Task: estimate the DFT (PBE) result for ordered W0.25Mo0.75N (Fdd2, orthorhombic).
Answer: mean density of states in a window of roughly ±0.4 eV centred on EF 0.458 states/eV per atom, largest normal-mode wavenumber at the simulation cell's Brillouin-zone center 606.6 cm-1 and relative energy E_rel (reference: C2/m ordering) -0.985 meV per atom

Task: estimate the PBE+SOC result for Ge2Pb (P3m1, trigonal).
Answer: mean density of states in a window of roughly ±0.4 eV centred on EF 0.298 states/eV per atom

Task: estimate the DFT (PBEsol) result for PtRe2RuSi2 (Pmn2_1, orthorhombic) (+1.6% biaxial strain in the (010) plane).
Answer: mean density of states in a window of roughly ±0.4 eV centred on EF 0.604 states/eV per atom

Q: What does DFT (PBEsol) give for N3NbTaTi (Pmm2, orthorhombic) (+1% uniaxial strain along [001])?
A: The mean density of states in a window of roughly ±0.4 eV centred on EF is 0.432 states/eV per atom, the ΔE vs. the undeformed cell is 1.342 meV per atom and the longitudinal stress in uniaxial tension (+) or compression (−) is 4.667 GPa.

Q: What does r2SCAN+rVV10 give for Ba2Cu3O7Y (Pmmm, orthorhombic)?
A: The mean density of states in a window of roughly ±0.4 eV centred on EF is 0.249 states/eV per atom.

Q: What does DFT (r2SCAN) give for Mn3RuSe8 (R-3, rhombohedral)?
A: The mean density of states in a window of roughly ±0.4 eV centred on EF is 0.231 states/eV per atom, the spin polarization ratio near the Fermi energy is -57.66 % and the highest spin magnetic moment among all atomic sites is 1.345 Bohr magnetons.

Q: What does DFT-LDA give for Ga4GeTe7 (P-3m1, trigonal)?
A: The mean density of states in a window of roughly ±0.4 eV centred on EF is 0.455 states/eV per atom.

Task: estimate the DFT (PBE) result for Nb2O8TaTi (Pmmm, orthorhombic) (on the lattice of Nb2TiVO8).
Answer: mean density of states in a window of roughly ±0.4 eV centred on EF 0.512 states/eV per atom

Q: What does DFT (PBE) give for ordered Ta0.5Nb0.5C (Cm, monoclinic) (-3% uniaxial strain along [100])?
A: The mean density of states in a window of roughly ±0.4 eV centred on EF is 0.332 states/eV per atom, the ΔE vs. the undeformed cell is 14.92 meV per atom and the longitudinal stress in uniaxial tension (+) or compression (−) is -14.09 GPa.

Q: What does rev-vdW-DF2 give for AsB3Ga3N5 (P3m1, trigonal) (remark: doubtful)?
A: The mean density of states in a window of roughly ±0.4 eV centred on EF is 0.111 states/eV per atom.

Task: estimate the DFT (PBE) result for ordered PtGe0.125Si0.875 (Cm, monoclinic) (+1% biaxial strain in the (010) plane).
Answer: mean density of states in a window of roughly ±0.4 eV centred on EF 0.267 states/eV per atom, ΔE vs. the undeformed cell 2.260 meV per atom and direction-averaged in-plane stress σip (positive for tension) 2.190 GPa

Task: estimate the DFT (PBEsol) result for NbO8TaW2 (Cmm2, orthorhombic) (-2% biaxial strain in the (010) plane).
Answer: mean density of states in a window of roughly ±0.4 eV centred on EF 0.350 states/eV per atom, ΔE vs. the undeformed cell 20.21 meV per atom and direction-averaged in-plane stress σip (positive for tension) -14.60 GPa

Q: What does DFT-LDA give for Ta2InSnS4 (P-6m2) (+1.5% uniaxial strain along [0001])?
A: The mean density of states in a window of roughly ±0.4 eV centred on EF is 0.354 states/eV per atom.

Q: What does DFT (PBEsol) give for Hf2MnCo (P4/mmm) (P4/mmm order with 33% unlike pairs)?
A: The mean density of states in a window of roughly ±0.4 eV centred on EF is 0.685 states/eV per atom.

Q: What does r2SCAN+rVV10 give for Al2B4N5P (Cm, monoclinic)?
A: The mean density of states in a window of roughly ±0.4 eV centred on EF is 0.080 states/eV per atom.

Task: estimate the DFT (PBEsol) result for Hf5Nb3C8 (P4/mmm) (+1.5% biaxial strain in the (100) plane, other dimensions held).
Answer: mean density of states in a window of roughly ±0.4 eV centred on EF 0.253 states/eV per atom and direction-averaged in-plane stress σip (positive for tension) 9.560 GPa